Calculated properties

According to ωB97X-D3(BJ), gaseous SnMe3(OAc) (name: (acetato)trimethyltin) has a smallest C-Sn-O angle of 82 degrees, a largest C-Sn-O angle of 149 degrees and a O-Sn-O angle of 52 degrees. At the r²SCAN on HSE06 geometries level, Al at a substitutional site adjacent to Zn at a substitutional site (Al_Si–Zn_Si) in silicon (charge 0, spin 1/2, about Cs symmetry, nucleus: Si with 4 Si at 2.36 to 2.37 Å, 3.82 Å from the atom with the most spin, mean of 2 alike) (remark: the cell is far too small for this state; the isotropic part lacks core polarization) shows an isotropic ²⁹Si hyperfine coupling a of -6.21 MHz and an axial ²⁹Si hyperfine coupling b (A∥ = a + 2b) of -2.51 MHz. At the RPBE//r²SCAN+rVV10 level, H/Ge(100), coverage 12.5 H nm⁻², adsorbed on the clean p(2×2) buckled-dimer reconstruction (periodic surface cell, 1.28 nm² in area) (remark: a rebuilt layer, which a real surface needn't reach; r2SCAN+rVV10 missed its lab check on level shifts) shows a shift of the vacuum level from the unmodified surface (against the potential deep in the slab) of -0.09 eV. According to r²SCAN+rVV10 on rev-vdW-DF2 geometries, an ordered monolayer of the thiol C4H10S (R-SH → RS* + ½ H2, R = butyl) on bare Ta(110) (remark: not checked against measurements; a small difference, which magnifies errors) has a reaction energy per added molecule (on going from 3.72 to 4.35 per nm², negative if favourable) of -2.8 eV and a reaction energy per added molecule (on going from 4.35 to 5.21 per nm², negative if favourable) of -2.3 eV. According to scalar-relativistic CCSD(T), a free pair of neutral zirconium and tellurium atoms (lowest potential curve found, separated-atom asymptote set to zero) (remark: not checked against measurements) has an interaction energy (0.4 Å apart) of 5645.9 eV, an interaction energy (0.45 Å apart) of 4037.7 eV, an interaction energy (0.5 Å apart) of 2998.6 eV, an interaction energy (0.6 Å apart) of 1736.7 eV, an interaction energy (0.7 Å apart) of 1023.1 eV and an interaction energy (0.8 Å apart) of 612.6 eV. At the HSE06 (partly with r²SCAN force constants) + T-matrix and Boltzmann transport level, Ta replacing Al (Ta_Al) in B3 aluminum phosphide (charge q = 0, 2S = 2) (remark: the same calculation in r2SCAN missed its lab check; leaves out scattering by the defect's spin or reorientation) shows a lattice thermal conductivity at 300 K (1e17 defects/cm³) of 104 W/(m K), a lattice thermal conductivity at 300 K (1e18 defects/cm³) of 97.0 W/(m K), a lattice thermal conductivity at 300 K (1e19 defects/cm³) of 76.4 W/(m K), a lattice thermal conductivity at 300 K (1e20 defects/cm³) of 38.9 W/(m K) and a lattice thermal conductivity at 300 K (1e21 defects/cm³) of 11.4 W/(m K). According to DFT (PBEsol), the fcc Au(111) / bcc W(110) junction (stack given from the bottom up, 14/15 in-plane cell matching, maximum strain 1.3%, parallel close-packed rows) (remark: the same calculation in r2SCAN missed its lab check; an idealized interface) has a work of adhesion (between the lower Au and the upper W) of 3.52 J/m². According to DFT (r2SCAN), an In atom (with a share of the trapped electrons; neighbours O at 2.25, 2.26, 2.31, 2.33 and 2.50 Å; nearest metal Zn at 3.04 Å; 2.6 Å from the defect) at interstitial H (charge -1; as a hydroxyl; nearest metals In at 2.6 Å, Zn at 2.6 Å, In at 2.6 Å, Zn at 2.7 Å and In at 2.9 Å) in amorphous In-Zn-O with In:Zn = 1:1 (remark: a learned potential made the glass; it may ionize in a larger cell; metals trap two of the electrons, and in HSE06 such forms are almost never as stable as charge +1) has a gain of s electrons in the atom's sphere (relative to the same atom without the defect) of 0.11.